Simulation summary

CdSc<sub>3</sub>C (Pm-3m) | DFT (r2SCAN) | density: 4.56 g/cm³ | energy above competing phases: -90 meV/atom | cohesive energy: 4.72 eV/atom | states at Fermi level: 0.62 per eV per atom
CaBaCl<sub>8</sub> (C2/m) | r2SCAN+rVV10 | density: 2.62 g/cm³ | cohesive energy: 3.27 eV/atom
Li<sub>7</sub>N<sub>2</sub>H (P-6m2) | DFT (r2SCAN) | density: 1.17 g/cm³ | energy above competing phases: 59 meV/atom
ZrNF (P2<sub>1</sub>/c) | r2SCAN+D4 | density: 5.46 g/cm³ | energy above competing phases: -95 meV/atom
Ba<sub>3</sub>PI<sub>3</sub> (Pm-3m) | r2SCAN+rVV10 | density: 4.34 g/cm³ | energy above competing phases: 102 meV/atom | cohesive energy: 3.86 eV/atom
Bi<sub>2</sub>NiHf (P3m1) | DFT (LDA) | density: 11.35 g/cm³ | states at Fermi level: 0.84 per eV per atom
Ti<sub>2</sub>HoKO<sub>6</sub> (Cmmm) | DFT (r2SCAN) | density: 5.78 g/cm³ | energy above competing phases: 24 meV/atom
SnCaO<sub>3</sub> (Imma) | DFT (r2SCAN) | density: 5.49 g/cm³ | cohesive energy: 5.24 eV/atom [expt.: SnCaO3 (perovskite type, Pnma): density 5.572 g/cm³ (X-ray cell volume)]